Calculated properties

orthorhombic Pd₄Co₂Fe₃Mn (space group No. 25) was studied in PBEsol+DMFT, where its long-time d-shell moment in the paramagnet (maximum over sites) equals 3.510 Bohr magnetons and its maximum instantaneous local moment of a d shell equals 3.685 Bohr magnetons. triclinic C₁₂H₁₂Br₄CuN₂ (space group No. 2) was studied in PBEsol+DMFT, where its long-time d-shell moment in the paramagnet (maximum over sites) equals 0.214 Bohr magnetons and its maximum instantaneous local moment of a d shell equals 0.554 Bohr magnetons. 1T-VSe₂ (space group No. 164) was studied in PBEsol+DMFT, where its long-time d-shell moment in the paramagnet (maximum over sites) equals 0.659 Bohr magnetons, its maximum instantaneous local moment of a d shell equals 1.946 Bohr magnetons and its mass enhancement m*/m equals 1.644. tetragonal PdCo₂Fe₉ (space group No. 123) was studied in PBEsol+DMFT, where its long-time d-shell moment in the paramagnet (maximum over sites) equals 2.191 Bohr magnetons and its maximum instantaneous local moment of a d shell equals 2.556 Bohr magnetons. Within PBEsol+DMFT, Ni3Ge4 (space group R-3m) (on the lattice of Ir3Ge4) is found to have a long-time d-shell moment in the paramagnet (maximum over sites) of 0.061 Bohr magnetons, a maximum instantaneous local moment of a d shell of 1.007 Bohr magnetons and a mass enhancement m*/m of 1.233. Within PBEsol+DMFT, trigonal InFe₂ (space group No. 164) (cell parameters taken from Fe₂Al) is found to have a long-time d-shell moment in the paramagnet (maximum over sites) of 1.696 Bohr magnetons and a maximum instantaneous local moment of a d shell of 2.244 Bohr magnetons. monoclinic VTiZrS₆ (space group No. 8) was studied in PBEsol+DMFT, where its long-time d-shell moment in the paramagnet (maximum over sites) equals 0.950 Bohr magnetons, its maximum instantaneous local moment of a d shell equals 1.885 Bohr magnetons and its mass enhancement m*/m equals 1.798. Within PBEsol+DMFT, orthorhombic PtRhV₂ (space group No. 65) is found to have a long-time d-shell moment in the paramagnet (maximum over sites) of 0.349 Bohr magnetons, a maximum instantaneous local moment of a d shell of 1.930 Bohr magnetons and a mass enhancement m*/m of 1.355.